Computed values

AlNbO₄(0 1 0) surface in Cmmm, orthorhombic, 12.9 Å slab by GGA-PBE => CBM depth below vacuum 5.63 eV
Sc₃Al₂N₅(1 0 0) surface in C2/m, monoclinic, 13.2 Å slab by GGA-PBEsol => CBM depth below vacuum 3.17 eV
Ga3AlAs4 in Cm, (010) surface, 10.2 Å film by GGA-PBE => CBM depth below vacuum 4.19 eV
zinc-blende MgTe(1 1 0) surface, 11.5 Å slab by PBEsol+SOC => CBM depth below vacuum 3.42 eV
Zn₂PBr in R3m, rhombohedral, two-dimensional structure, 1L nanosheet by PBE+D3(BJ) (remark: doubtful) => CBM depth below vacuum 3.89 eV
WMoSe₄ in Pmma, orthorhombic, two-dimensional structure, 3 monolayers by optB86b-vdW => CBM depth below vacuum 4.16 eV
In2AlNP2 in P3m1, (11-20) surface, 3.8 Å film by PBEsol+D3(BJ) => CBM depth below vacuum 3.56 eV
InTe in P-6m2, hexagonal, two-dimensional structure, 3 monolayers by PBE+D3 => CBM depth below vacuum 4.07 eV
Hf₃SiO₈(1 0 0) surface in Cmmm, orthorhombic, 9.9 Å slab by GGA-PBEsol => CBM depth below vacuum 4.58 eV
Cd₂ZnS₂Se(1 0 0) surface in Imm2, orthorhombic, 8.1 Å slab by WC => CBM depth below vacuum 4.03 eV
Bi₂SeTe₂ in R3m, rhombohedral, two-dimensional structure, 1L nanosheet by HSE06@PBE (remark: doubtful) => CBM depth below vacuum 4.60 eV
W₂SSe₃ in C2/m, monoclinic, two-dimensional structure, 2 monolayers by optB88-vdW => CBM depth below vacuum 3.77 eV
GaAlTe2, sheet by HSE06@PBE (remark: doubtful) => CBM depth below vacuum 3.08 eV
corundum-type In₂O₃(0001) surface, 9.7 Å slab by HSE06@PBE => CBM depth below vacuum 4.90 eV; vs measured: In2O3 (Ia-3): electron affinity = 4.5 eV
Al₂PAs(11-20) surface in P3m1, trigonal, 7.9 Å slab by GGA-PBE => CBM depth below vacuum 3.84 eV
Mg₃P₂(1 1 1) surface in Pn-3m, cubic, 7.0 Å slab by GGA-PBE => CBM depth below vacuum 2.91 eV